Q: What does r2SCAN+rVV10 give for tetragonal indium aluminum antimonide In3AlSb4 (I-42m, tetragonal)?
A: The magnetic moment is 0.00 Bohr magnetons per atom.

Task: estimate the r2SCAN meta-GGA result for monoclinic europium tin iodide EuSnI4 (P2/m, monoclinic) (remark: the magnetic order is undecided).
Answer: magnetic moment 1.17 Bohr magnetons per atom

Q: What does r2SCAN+U give for thortveitite-type Cr2P2O7?
A: The magnetic moment is 0.00 Bohr magnetons per atom.

Task: estimate the r2SCAN+rVV10 result for hexagonal Ga4TeSe3 (P63mc, hexagonal).
Answer: magnetic moment 0.00 Bohr magnetons per atom

Task: estimate the r2SCAN+U+rVV10 result for orthorhombic strontium nickel oxide Sr3Ni2O5 (Immm, orthorhombic).
Answer: magnetic moment 0.00 Bohr magnetons per atom

Q: What does vdW-DF-cx give for trigonal intermetallic Ti2Nb3Mo4 (P-3m1, trigonal)?
A: The magnetic moment is 0.00 Bohr magnetons per atom.

Q: What does r2SCAN+U give for Cu2Zn3(AsO4)4 (P1)?
A: The magnetic moment is 0.00 Bohr magnetons per atom.

Q: What does r2SCAN meta-GGA give for tetragonal GeS2 (I-42d, tetragonal)?
A: The magnetic moment is 0.00 Bohr magnetons per atom.

Task: estimate the r2SCAN meta-GGA result for orthorhombic intermetallic La3Au8Al3 (Immm, orthorhombic).
Answer: magnetic moment 0.00 Bohr magnetons per atom

Task: estimate the r2SCAN meta-GGA result for orthorhombic magnesium molybdenum nitride Mg3MoN4 (Pmn21, orthorhombic).
Answer: magnetic moment 0.00 Bohr magnetons per atom

Q: What does optB86b-vdW give for monoclinic NOCl (P21/m, monoclinic)?
A: The magnetic moment is 0.00 Bohr magnetons per atom.

Q: What does r2SCAN meta-GGA give for Ba3Ga2Ge2 (Immm)?
A: The magnetic moment is 0.00 Bohr magnetons per atom.

Q: What does r2SCAN meta-GGA give for tetragonal silver aluminum chloride AgAlCl4 (I-4, tetragonal)?
A: The magnetic moment is 0.00 Bohr magnetons per atom.

Q: What does r2SCAN+rVV10 give for NaAsTe2 (C2)?
A: The magnetic moment is 0.00 Bohr magnetons per atom.

Task: estimate the rev-vdW-DF2 result for tetragonal potassium ruthenium arsenide KRuAs (P4/nmm, tetragonal).
Answer: magnetic moment 0.00 Bohr magnetons per atom

Task: estimate the r2SCAN meta-GGA result for hexagonal intermetallic ThFe4Co (P-6m2, hexagonal).
Answer: magnetic moment 1.81 Bohr magnetons per atom

Q: What does r2SCAN+U give for trigonal CrGdTeO6 (P-31c, trigonal)?
A: The magnetic moment is 0.00 Bohr magnetons per atom.

Q: What does r2SCAN meta-GGA give for cubic lanthanum gold antimonide La3Au3Sb4 (I-43d, cubic)?
A: The magnetic moment is 0.00 Bohr magnetons per atom.

Q: What does r2SCAN+rVV10 give for orthorhombic indium aluminum oxide InAlO2 (Ima2, orthorhombic)?
A: The magnetic moment is 0.00 Bohr magnetons per atom.

Q: What does r2SCAN meta-GGA give for monoclinic sodium zinc platinum oxide Na2ZnPtO4 (P2/c, monoclinic)?
A: The magnetic moment is 0.00 Bohr magnetons per atom.

Q: What does DFT (PBEsol) give for BaPdSi (P213)?
A: The magnetic moment is 0.00 Bohr magnetons per atom.

Task: estimate the HSE06+D3 result for RbPbI3 (Pnma).
Answer: magnetic moment 0.00 Bohr magnetons per atom

Task: estimate the r2SCAN+rVV10 result for Cu4TiTe4 (P-43m).
Answer: magnetic moment 0.00 Bohr magnetons per atom

Q: What does r2SCAN meta-GGA give for monoclinic magnesium mercury cadmium telluride MgHg2Cd2Te5 (Cm, monoclinic)?
A: The magnetic moment is 0.00 Bohr magnetons per atom.